Calculated properties

HSE06 predicts that tetragonal CdSnP2(100) covered by cubic GaAs(100), lattice match 3 (remark: not checked against measurements) has a valence band offset E_v(film) − E_v(substrate) of 0.29 eV and a conduction band offset E_c(film) − E_c(substrate) of 0.42 eV. r2SCAN+rVV10 gives orthorhombic BaTiO3(010) on top of cubic Sc4C3(110) a shortest distance across the interface of 1.92 angstrom. r2SCAN+rVV10 with HSE06 band edges gives brownmillerite-type Ca2Al2O5(010) covered by hexagonal NiAs(10-10) (remark: this method failed a lab check: a barrier's change between two metals on one substrate) a Schottky barrier height for electrons of 2.15 eV and a Schottky barrier height for holes of 3.14 eV. r2SCAN+rVV10 with HSE06 band edges gives Ni(111) deposited on BeAl2O4(101) a Schottky barrier height for electrons of 4.73 eV. r2SCAN+rVV10 with HSE06 band edges predicts that Fm-3m KH(100) on P42/mnm GeO2(100) has a valence band offset E_v(film) − E_v(substrate) of 3.41 eV and a conduction band offset E_c(film) − E_c(substrate) of 4.17 eV. r2SCAN+rVV10 with HSE06 band edges predicts that cubic FeSi(110) covered by tetragonal Ni3P(110) (remark: this method failed a lab check: a barrier's change between two metals on one substrate) has a Schottky barrier height for electrons of 0.79 eV and a Schottky barrier height for holes of 0.66 eV. r2SCAN+rVV10 gives tetragonal Ga2AsP(100) [zincblende (110)] on top of tetragonal Zr3GeO8(101) a work of interfacial separation of 1.05 J/m², a shortest distance across the interface of 1.91 angstrom and an interface dipole of 0.81 eV. r2SCAN with HSE06 band edges predicts that a Pt/F-terminated diamond(110) Schottky junction (remark: this method failed its lab check) has a Schottky barrier height for electrons of 2.08 eV and a Schottky barrier height for holes of 3.22 eV. r2SCAN with HSE06 band edges gives a crystalline PtRu/amorphous ZrO2 stack, with 7 interfacial O atoms per nm² (remark: a learned potential made the glass; doubtful) a Schottky barrier height for holes of 1.915 eV. r2SCAN+rVV10 predicts that the TaSe2–ML MoSe2 interface has an unrelaxed work of separation W_sep of 0.311 J/m², an interlayer distance of 3.421 angstrom, a work function Φ of the contact of 5.614 eV and an E_vac(with sheet) − E_vac(without sheet) of -0.205 eV. r2SCAN with HSE06 band edges gives a crystalline NbWC2/amorphous ZrO2 stack, with 4.5 interfacial O atoms per nm² (remark: a learned potential made the glass; doubtful) a Schottky barrier height for holes of 3.884 eV. HSE06 predicts that tetragonal CuGaTe2(110) covered by tetragonal InGaAs2(112) [zincblende (110)], lattice match 2 (remark: not checked against measurements) has a valence band offset E_v(film) − E_v(substrate) of -0.25 eV and a conduction band offset E_c(film) − E_c(substrate) of -0.88 eV. r2SCAN+rVV10 gives cubic TbHg(110) on top of kesterite Cu2ZnSnS4(100) (remark: this method failed a lab check: work of separation) a work of interfacial separation of 2.14 J/m². r²SCAN predicts that CrTa on amorphous ZrO2 (remark: a learned potential made the glass; this method failed a lab check: effective work function on HfO₂) has an effective work function (EWF) of 3.971 eV. r²SCAN predicts that VPt3 on c-BN(001) has an areal energy density of the interface of 3.19 J/m². r²SCAN predicts that a Hf4CuSi4/BeTe(001) Schottky junction has an areal energy density of the interface of 1.14 J/m². HSE06 predicts that F-43m ZnTe(100) on I-42d CuAlTe2(001), fit 3 (remark: not checked against measurements) has a valence band offset E_v(film) − E_v(substrate) of -0.28 eV and a conduction band offset E_c(film) − E_c(substrate) of -0.35 eV. r2SCAN+rVV10 predicts that AgMg(110) deposited on LaGaO3(120) has an interfacial distance of 1.29 angstrom. a dielectric-dependent hybrid+SOC gives the interface of LaAl0.75Sc0.25O3 with SrTi0.25Ge0.75O3, (001) orientation, at the in-plane lattice constant of SrTi0.25Ge0.75O3 (remark: this method failed a lab check: barrier for electrons) a conduction band offset E_c(second layer) − E_c(first layer) of -1.261 eV. r2SCAN with HSE06 band edges predicts that a TaPd3/4H-SiC(000-1) Schottky junction (remark: this method failed its lab check) has a Schottky barrier height for electrons of 1.20 eV and a Schottky barrier height for holes of 1.94 eV. r2SCAN+rVV10 with HSE06 band edges predicts that Pnma CaSnO3(010) on Pm-3m SrTiO3(100) (remark: this method missed its lab check) has a valence band offset E_v(film) − E_v(substrate) of -0.66 eV and a conduction band offset E_c(film) − E_c(substrate) of 0.22 eV. r2SCAN+rVV10 predicts that cubic SrMg(110) on top of β-ThCl4(101) (remark: this method failed a lab check: work of separation) has a work of interfacial separation of 0.69 J/m². r2SCAN+rVV10 predicts that Rh(001) deposited on LaAlO3(10−14) (remark: this method failed a lab check: a work of adhesion's change between two substrates) has a work of separation (WoS) of 1.73 J/m², an adhesion work (no more than twice the surface energy of the metal) of 1.73 J/m² and a contact angle θ of 116 °. r2SCAN+rVV10 predicts that tetragonal Ir3Si(001) on top of TiO2(112) [I4_1/amd] has a shortest distance across the interface of 1.66 angstrom and an interface dipole of -0.50 eV. r2SCAN+rVV10 gives chalcopyrite MgGeAs2(100) covered by tetragonal CdSnP2(100), lattice match 2 (remark: not checked against measurements) a valence band offset E_v(film) − E_v(substrate) of 0.00 eV and a conduction band offset E_c(film) − E_c(substrate) of -0.38 eV. r2SCAN+rVV10 gives the LaTe2S bilayer an interfacial normal stiffness of 57.2 GPa/nm, a shear stiffness of 15.7 GPa/nm and an interlayer gap measured between outermost atom centers of 3.722 angstrom. r2SCAN with HSE06 band edges predicts that an IrSi/Si(111) Schottky junction, with segregated O (remark: this method failed its lab check) has a Schottky barrier height for electrons of 0.79 eV and a Schottky barrier height for holes of 0.32 eV. r2SCAN+rVV10 with HSE06 band edges predicts that monolayer SnSe2 on Mg(10-10) (remark: the sheet didn't stay whole; this method failed a lab check: a barrier's change between two contacts, against spectra) has a Schottky barrier height for electrons of -0.293 eV and a Schottky barrier height for holes of 1.728 eV. r2SCAN+rVV10 gives Bi(0001) on TiO2(110) (brookite structure) an interfacial distance of 2.39 angstrom. r2SCAN+rVV10 gives cubic MgAg(111) on top of hexagonal FeSn(0001) a work of interfacial separation of 2.20 J/m², a shortest distance across the interface of 2.66 angstrom and a contact potential difference Φ(film) − Φ(substrate) of -0.92 eV. r2SCAN+rVV10 gives hexagonal Zr(0001) on top of tetragonal InGaP2(112) [zincblende (110)] (remark: this method failed a lab check: work of separation) a work of interfacial separation of 2.85 J/m². r²SCAN predicts that 4H-SiC covered by amorphous Ta0.8Al0.2O2.3 (remark: a learned potential made the glass) has a dielectric film density of 6.375 g cm⁻³ and a high-frequency dielectric constant of the insulator of 3.744.